Simulation summary

Compound, Symmetry, System, Functional, Remark, Result
KSn₂Ge₃, Amm2, neutral potassium vacancy defect (Vac_K), r²SCAN, -, formation energy of a vacancy of the most electropositive element -0.16 eV; ΔM_tot per vacancy 0.00 μB
BaSnS₃ (112), Pnma, -, r2SCAN+rVV10, -, surface energy per unit area 0.57 J/m²
La2YScO6, P21/c, -, HSE06, -, computed Eg 5.83 eV
TlCaPb₂SnV₃O₁₂ (011), P1̄, -, r²SCAN, -, valence band maximum below the vacuum level 6.26 eV
WB₂O₆, P2/c, -, r²SCAN, -, net spin moment 0.00 Bohr magnetons per atom
CsRbSi2, C2/c, -, HSE06, -, computed lowest direct bandgap 2.07 eV; computed SOC-corrected band gap 1.89 eV
NiB (210), Pnma, -, the study of adsorption in HSE06 (starting from r2SCAN's structures), -, HSE06-calculated hydrogen adsorption energy ΔE_H -0.41 eV; adsorption energy E_ads of CO calculated with the HSE06 hybrid functional -1.18 eV; HSE06 adsorption energy of H relative to that of CO 0.77 eV
InAl4N5, Cmc21, -, r²SCAN, -, E_form -1.30 eV per atom
stannite-type Cu₂ZnSiTe₄ (101), -, -, r²SCAN, -, surface energy per unit area 0.42 J/m²
Au₇In₈Se₁₆I, Pmm2, -, HSEsol, -, net spin moment 0.00 Bohr magnetons per atom
Sr3MgTa2O9, P21/c, -, r²SCAN, -, density ρ 6.87 g/cm³; energy relative to competing phases -55 meV per atom; E_coh 6.56 eV per atom
Li₂MgSiSe₄, I4̄, -, HISS, -, band gap calculated with HISS 4.27 eV; computed excess of the smallest direct bandgap over the fundamental bandgap at the HISS level 0.03 eV
FePtGa, P6₃/mmc, -, r²SCAN, -, largest atom-resolved magnetic moment 3.16 μB; saturation magnetization 0.85 T; Fermi-level spin polarization magnitude 47 %; FM stabilisation energy against the most favourable competing order 39 meV per magnetic atom
Cd₂I₃, P3̄m1, neutral cadmium vacancy defect (Vac_Cd), r2SCAN+rVV10, -, ΔM_tot per vacancy 0.00 μB
W₅Mo₁₁, Pm, -, r²SCAN, -, density ρ 13.04 g/cm³; energy relative to competing phases 4 meV per atom; E_coh 6.36 eV per atom; N(EF) 0.53 per eV per atom
Zn₃BeAlAsS₄, C2, substitutional phosphorus impurity at the sulfur site (P_S), "r2SCAN, against HSE06's band edges", with a trapped carrier that spread in a larger cell, depth ΔE of the deepest defect level from the closer of Ec and Ev 0.38 eV; acceptor ionization energy ΔEA from the valence band edge 0.38 eV
MgAl₂SnO₆, R3, -, r²SCAN, -, computed Eg 4.52 eV
Mg₄HgS₅, I4̄, -, r²SCAN, -, cell volume per atom 23.3 Å³/atom
Bi₄Al₅Ir₃O₁₈ (102), P2, -, r²SCAN, may be polar, surface energy per unit area 1.15 J/m²
HfPdGe, F4̄3m, -, HSE06, -, computed lowest direct bandgap 2.02 eV; computed SOC-corrected band gap 0.79 eV
Ba₄LaSbSe₄, I4/m, "neutral selenium vacancy defect (Vac_Se), Se-rich", r2SCAN+rVV10, -, energy of formation 4.77 eV
Ni₆P₂S (101̄1), P6̄2m, no spin, r2SCAN+rVV10, -, surface energy per unit area 0.83 J/m²
Cd₂In₈SnSe₃S₁₃, R3m, silver at an interstitial site (Agᵢ), r2SCAN+rVV10, -, relaxation volume of one Ag interstitial 21.0 Å3; ΔM_tot of the cell on adding one Ag atom 0.00 μB
Ti₂TaAl₂C₂, R3̄m, -, r²SCAN, -, E_form -0.67 eV per atom